1. As vacancy carrying 2 added F near the interface of an Al2O3 layer on As-terminated GaAs(001), 0.7 Å into the GaAs from interface 1, the upper As-terminated (001) face of GaAs against Al2O3: HSE06 (remark: one site in one model) net spin moment of the cell at charge -1 0.00 μ_B
2. nitrogen vacancy near the Al2SiO5/GaN(0001) interface, 0.8 Å into the GaN from interface 2, the N face, (000-1), of GaN against Al2SiO5, at a site bonded to 3 Ga + 1 Si: HSE06 (remark: one site in one model) net spin moment of the cell at charge -3 0.00 μ_B, shortest Ga–Ga internuclear distance across the vacancy with defect charge q = -3 2.45 angstrom
3. C on Si's site near the interface of SiO2 on the polar faces of 4H-SiC (model 3), 1.7 Å into the amorphous SiO2 from interface 1, the Si face, (0001), of 4H-SiC against SiO2, at a site bonded to 4 O: HSE06 (remark: one site in one model) net spin moment of the cell at charge -2 0.00 μ_B, d_min of the C atom (bond to O, q = -2) 1.191 angstrom, IAO partial charge on C (charge state -2) 0.27 e
4. one Si atom on freestanding graphene with a 21.8° 5-7 tilt boundary, at the transition state for passing through: r2SCAN+rVV10 (remark: bonds of the sheet break open) total m_spin 0.00 μ_B
5. regular Si-Si bond with 2 added Cl atoms near the nitrided SiO2/Si(001) interface, 1.2 Å into the Si from interface 1: HSE06 (remark: one site in one model; the defect moves or rebonds away from this site) net spin moment of the cell at charge 0 0.00 μ_B
6. V_As near the Al2O3/As-terminated In0.5Ga0.5As(001) interface, 1.1 Å into the In0.5Ga0.5As from interface 1, the upper As-terminated (001) face of In0.5Ga0.5As against Al2O3, at a site bonded to 1 Al + 1 Ga + 1 In: HSE06 (remark: one site in one model) net spin moment of the cell at charge +2 1 μ_B, d_min(Ga-In) across the vacancy, q = +2 4.57 angstrom, maximum Hirshfeld spin moment on a single atom (In), charge state +2 0.42 μ_B
7. V_As near the interface of coherently strained In0.5Ga0.5P on GaAs(001), 2.1 Å into the GaAs from interface 1, at a site bonded to 4 Ga: HSE06 (remark: one site in one model) net spin moment of the cell at charge 0 1 μ_B, shortest Ga–Ga internuclear distance across the vacancy with defect charge q = 0 2.89 angstrom, maximum Hirshfeld spin moment on a single atom (Ga), charge state 0 0.36 μ_B
8. vacant O site near the interface of the HfO2/SiO2 stack on the (001) face of Si, 0.8 Å into the amorphous SiO2 from interface 3, the second interface of SiO2 with HfO2, at a site bonded to 2 Hf + 1 Si: HSE06 (remark: one site in one model; the defect moves or rebonds away from this site) net spin moment of the cell at charge 0 0.00 μ_B, shortest Hf–Hf internuclear distance across the vacancy with defect charge q = 0 3.36 angstrom
9. interstitial C near the interface of Al2O3 on 4H-SiC(0001), 4.4 Å into the amorphous Al2O3 from interface 2, the C face, (000-1), of 4H-SiC against Al2O3, bonded to 1 Al + 2 O at charge +2, bonded to 3 Al + 1 O at charge -2: HSE06 (remark: one site in one model) net spin moment of the cell at charge -1 1 μ_B, d_min of the C atom (bond to O, q = -1) 1.397 angstrom, IAO partial charge on C (charge state -1) -0.50 e, maximum Hirshfeld spin moment on a single atom (C), charge state -1 0.58 μ_B
10. Si vacancy near the interface of HfO2/SiO2 on Si0.75Ge0.25(001) pseudomorphically strained to Si, 7.3 Å into the Si0.75Ge0.25 from interface 4, the lower (001) face of Si0.75Ge0.25 against SiO2, at a site bonded to 1 Ge + 3 Si: HSE06 (remark: one site in one model) net spin moment of the cell at charge 0 2 μ_B, d_min(Si-Ge) across the vacancy, q = 0 2.92 angstrom, maximum Hirshfeld spin moment on a single atom (Ge), charge state 0 0.43 μ_B
11. Si on Hf's site near the interface of HfO2 on Si(001), 6.2 Å into the amorphous HfO2 from interface 2, the lower (001) face of Si against HfO2, at a site bonded to 6 O: HSE06 (remark: one site in one model) net spin moment of the cell at charge 0 0.00 μ_B, d_min of the Si atom (bond to O, q = 0) 1.633 angstrom, IAO partial charge on Si (charge state 0) 1.71 e
12. N_O near the a-Al2O3/a-InGa3Zn2O8 interface, 2.5 Å into the amorphous InGa3Zn2O8 from interface 1, at a site bonded to 2 Ga + 2 Zn: HSE06 (remark: one site in one model) net spin moment of the cell at charge +2 1 μ_B, d_min of the N atom (bond to O, q = +2) 1.302 angstrom, IAO partial charge on N (charge state +2) -0.40 e, maximum Hirshfeld spin moment on a single atom (O), charge state +2 0.45 μ_B
13. interstitial O near the interface of SiO2 on the polar faces of GaN, 5.1 Å into the GaN from interface 2, the N face, (000-1), of GaN against SiO2, bonded to 4 Ga at charge +2, bonded to 3 Ga at charge -2: HSE06 (remark: one site in one model) net spin moment of the cell at charge 0 0.00 μ_B, d_min of the O atom (bond to N, q = 0) 1.429 angstrom, IAO partial charge on O (charge state 0) -0.52 e
14. near-interface H interstitial at coherently strained Al0.5Ga0.5N on GaN(0001), 2.7 Å into the GaN from interface 1, the Ga face, (0001), of GaN against Al0.5Ga0.5N, bonded to 1 N at charge +1, bonded to 3 Ga at charge -1: HSE06 (remark: one site in one model; its depth differs with its charge) net spin moment of the cell at charge -1 0.00 μ_B, d_min of the H atom (bond to Ga, q = -1) 1.830 angstrom, IAO partial charge on H (charge state -1) -0.25 e
15. N on O's site near the interface of amorphous SiO2 on amorphous InGaZnO4, 5.5 Å into the amorphous SiO2 from interface 1, at a site bonded to 2 Si: HSE06 (remark: one site in one model) net spin moment of the cell at charge +5 0.00 μ_B, d_min of the N atom (bond to O, q = +5) 1.063 angstrom, IAO partial charge on N (charge state +5) 0.56 e
16. one O atom on free-standing graphene with a single C vacancy whose 3 rim atoms are replaced by N, at the transition state for passing through: HSE06-D3(BJ) on r2SCAN+rVV10 geometries (remark: bonds of the sheet break open) total m_spin 1 μ_B